[DFT-r2SCAN] Ta2P5 (space group No. 62): color coordinate L* = 73, CIE a* = 1, b* value = 0.00, CIELAB chroma C* = 1
[DFT-r2SCAN] GdMgCuAs2 (space group No. 156): total magnetic moment per atom = 0.00 μ_B/atom
[DFT-HSE06] Cs2LiNiF6 (space group No. 12): calculated bandgap energy = 3.02 eV
[r²SCAN+rVV10] C10H10ClFN2OS (space group No. 2): mean net atomic charge of C from Bader analysis = 0.32 e, mean net atomic charge of H from Bader analysis = 0.17 e, mean net atomic charge of O from Bader analysis = -1.23 e, mean net atomic charge of N from Bader analysis = -1.33 e, mean net atomic charge of S from Bader analysis = 0.03 e, mean net atomic charge of Cl from Bader analysis = -0.31 e
[DFT-r2SCAN] La3Au4Ga4 (space group No. 71): real part of the relative permittivity at 633 nm = -3.6, dielectric loss factor ε″ at 633 nm wavelength = 13
[r²SCAN+rVV10] Cs2SnS3 (space group C2/m): calculated E_g (direct) = 2.84 eV, calculated E_g^SOC = 2.84 eV
[r²SCAN+U+rVV10] Li2SrMnBr6 (space group No. 146): ΔH_f = -1.75 eV atom⁻¹
[r²SCAN+U] ScCrO3 (space group No. 62): total magnetic moment per atom = 0.00 μ_B/atom